We ran SevenNet-0 (machine-learned potential) on the (001) surface of IrPd8 (I4/mmm) (5.8 Å film) and found that its surface formation energy is 1.50 J/m2. We ran r²SCAN+rVV10 on Bi substituting for Pt in L12 TiPt3 (Pm-3m) (1 in 24) and found that its energy of substitution is 3.88 eV. When Ag2SiSeTe2 (Cmc21) is calculated with HISS, the computed lowest direct bandgap is 1.847 eV and the mh* (harmonic average over directions) is 0.640 m_e. We ran LDA on the (110) surface of TiCo2Al3 (P4/mmm) (9.9 Å film) and found that its workfunction is 4.61 eV. When the (100) surface of Ga2BAs3 (I-4m2) (7.5 Å film) is calculated with HISS, the computed bandgap energy is 1.06 eV. We ran r²SCAN on the (110) surface of Hf3TaNi2 (Fmm2) (4.4 Å film) and found that its density of states N(E) averaged over approximately EF ± 0.2 eV is 1.271 states/eV per atom. When a Pb dopant on a Mg site (Pb_Mg) in MgMnP (P4/nmm) (1 in 8) is calculated with r²SCAN+rVV10, the density of states N(E) averaged over approximately EF ± 0.4 eV is 0.453 states/eV per atom, the spin polarisation of the electronic states near the Fermi level is -18.01 %, the total spin moment ms of the cell is 28.77 Bohr magnetons and the maximum local spin moment is 3.630 Bohr magnetons. When AsP5 (Cm) is calculated with HSE06+D3(BJ), the computed bandgap energy is 0.74 eV.